DFT results

At the MACE-MPA-0 (machine-learned potential) level, Fe<sub>3</sub>Co<sub>4</sub>Ni<sub>2</sub>Si<sub>3</sub> (space group P-3m1) (remark: without LO-TO splitting) shows a highest-frequency Γ mode without LO–TO splitting of 288 1/cm.
At the MACE-MPA-0+D3(BJ) (machine-learned potential) level, YTaO<sub>4</sub> (space group I-4m2) (remark: without LO-TO splitting) shows a highest-frequency Γ mode without LO–TO splitting of 681 1/cm. Measurements on YTaO4 (M fergusonite (monoclinic)) find a highest zone-centre phonon of 825 cm⁻¹ (Raman-active modes only, Raman spectroscopy).
At the PET-OMat-S (machine-learned potential) level, CdBe<sub>4</sub>S<sub>4</sub>Te (space group R3m) (remark: without LO-TO splitting) shows a highest-frequency Γ mode without LO–TO splitting of 612 1/cm.
At the PBE+D3(BJ) level, PbSiP2 (space group P3m1) (at 4 GPa) (remark: without LO-TO splitting) shows a highest-frequency Γ mode without LO–TO splitting of 540 1/cm.
According to PET-OMAD-S (machine-learned potential), AgSbTeSe (space group R3m) (remark: without LO-TO splitting) has a highest-frequency Γ mode without LO–TO splitting of 153 1/cm.
According to PET-MAD-S 1.6 (machine-learned potential), SrMgCl<sub>4</sub> (space group R-3m) (remark: without LO-TO splitting) has a highest-frequency Γ mode without LO–TO splitting of 298 1/cm.
According to optB88-vdW, 1T-PtSe<sub>2</sub> (remark: doubtful: it relaxed to a cell whose proportions differ from the given one's by over 8%; without LO-TO splitting) has a highest-frequency Γ mode without LO–TO splitting of 216 1/cm.
At the PET-OMat-S (machine-learned potential) level, CoSn<sub>2</sub> (space group I4/mcm) (biaxial ε<sub>∥</sub> = -1.5%, (001) plane) (remark: without LO-TO splitting) shows a highest-frequency Γ mode without LO–TO splitting of 219 1/cm.
According to PBEsol, TiSi (space group Cmmm) (remark: without LO-TO splitting) has a highest-frequency Γ mode without LO–TO splitting of 364 1/cm.
At the PBEsol level, monoclinic LiBO<sub>2</sub> (at p = 2 GPa) (remark: without LO-TO splitting) shows a highest-frequency Γ mode without LO–TO splitting of 1467 1/cm.
At the PET-OMAD-S (machine-learned potential) level, Ag<sub>2</sub>CoAl (space group P4/mmm) (remark: without LO-TO splitting) shows a highest-frequency Γ mode without LO–TO splitting of 279 1/cm.
At the GFN1-xTB (tight binding) level, 4H-Cu (space group P63/mmc) (+1.5% uniaxial strain along [11-20], other dimensions held) (remark: without LO-TO splitting) shows a highest-frequency Γ mode without LO–TO splitting of 145 1/cm.
According to PBEsol, Pt<sub>2</sub>Al<sub>3</sub> (space group P-3m1) (biaxial ε<sub>∥</sub> = -1.6%, (0001) plane) (remark: without LO-TO splitting) has a highest-frequency Γ mode without LO–TO splitting of 355 1/cm.
According to MEAM (force field), Ti (space group P6/mmm) (at 2 GPa) (remark: without LO-TO splitting) has a highest-frequency Γ mode without LO–TO splitting of 260 1/cm.
At the rVV10 level, In<sub>3</sub>GaSe<sub>3</sub>S (space group P3m1) (at p = 1 GPa) (remark: without LO-TO splitting) shows a highest-frequency Γ mode without LO–TO splitting of 263 1/cm.
According to PBE, Be2GaN2Cl (space group P-6m2) (on the lattice of Be2LuN2Cl) (remark: without LO-TO splitting) has a highest-frequency Γ mode without LO–TO splitting of 686 1/cm.